DFT results

* Ir (Fm-3m), free-standing 0.65 nm diameter [100] nanowire, 9 atoms per repeat: PBEsol + non-self-consistent spin-orbit coupling on rescaled r2SCAN geometries (remark: functionals differ widely on its moments; its moments gain little, and may vanish with more k-points) density of states at the Fermi level 1.65 states/(eV atom)
* TaP (No. 109), freestanding [110]-oriented nanowire, 0.65 nm in diameter,, 10-atom Ta5P5 repeat unit: r2SCAN meta-GGA (remark: partly reconstructed from the ideal cut) density of states at the Fermi level 0.468 states/(eV atom)
* WSi2 (No. 139), randomly distributed substitutional B on Si sites, defect-to-lattice-site ratio 3.2:100, corresponding to 5% of the silicon positions: DFT (PBEsol) density of states at the Fermi level 0.17 states/(eV atom)
* NbSi2 (No. 180), oxygen atoms inserted at random interstitial positions, 5.8 for every 100 atomic sites of the perfect crystal: LDA on PBEsol geometries density of states at the Fermi level 0.32 states/(eV atom)
* CuAl2 (No. 140), unsupported 1.87-nm-thick nanosheet with (101) faces, made, 30 atomic planes, both surfaces ending in Al 0.34 Å above the adjacent Cu plane as cut: PBEsol on rescaled r2SCAN geometries density of states at the Fermi level 0.351 states/(eV atom)
* Pt (Fm-3m), free-standing 0.78 nm thick (100) film, 4 atomic layers: DFT (PBEsol) density of states at the Fermi level 1.78 states/(eV atom)
* Ru (No. 194), unsupported 2.99-nm-thick nanosheet with (0001) faces, made, 14 layers of atoms, upper face decorated with ordered nitrogen adatoms at an areal density of 7.9 nm⁻²: RPBE on rescaled r2SCAN geometries density of states at the Fermi level (per atom of the conductor) 0.970 states/(eV atom)
* TiN (No. 225), unsupported 0.37-nm-thick nanosheet with (111) faces, made, 3 atomic planes thick, titanium outermost on each side: PBEsol on rescaled r2SCAN geometries density of states at the Fermi level 1.29 states/(eV atom)
* Cu20Al80 as a non-crystalline solid, melted and then quenched: DFT (PBEsol) (remark: a learned potential made the glass) density of states at the Fermi level 0.38 states/(eV atom)
* Mo3Al (No. 223), site-exchange disorder, degree of long-range order η = 0.00, 1 for perfect order, 0 for a random alloy: LDA on PBEsol geometries density of states at the Fermi level 0.69 states/(eV atom), energy above the perfect crystal 0.270 eV/atom
* CoSi2 (No. 225), random distribution of silicon vacancies, defect-to-lattice-site ratio 12.1:100, corresponding to 18% of the silicon positions: LDA on PBEsol geometries (remark: the lattice partly rebuilt itself on relaxing; a cell changed shape, which a film might not allow; not fully relaxed) density of states at the Fermi level 0.38 states/(eV atom)
* HfN (Fm-3m), randomly placed O atoms on N sites, 2.9 per 100 lattice sites, or 6% of the N sites: LDA on PBEsol geometries density of states at the Fermi level 0.29 states/(eV atom)